Computed values

(Sr, Ta) co-doped monoclinic HfO₂ (P21/c) with 6.25% Sr and 12.5% Ta on the cation sites, zero stress, one Hf₂₆Ta₄Sr₂O₆₄ special quasirandom structure (SQS)
functional: r2SCAN+rVV10
Z*(Ta), mean: 6.09 e
Z*(Hf), mean: 5.18 e
Z*(Sr), mean: 2.62 e
Z*(O), mean: -2.57 e

(Ca, Ta) co-doped monoclinic HfO₂ (P21/c) with 6.25% Ca and 12.5% Ta on the cation sites, zero stress, one Hf₂₆Ta₄Ca₂O₆₄ special quasirandom structure (SQS)
functional: r2SCAN+rVV10
Z*(Ta), mean: 6.09 e
Z*(Hf), mean: 5.17 e
Z*(Ca), mean: 2.55 e
Z*(O), mean: -2.56 e